Computed values

At the r2SCAN+U+rVV10 level, CrVF8 (P2_1) shows a net spin moment of 0.00 Bohr magnetons per atom.
According to r2SCAN+rVV10, ZrSbAs (Cmcm) has a net spin moment of 0.00 Bohr magnetons per atom.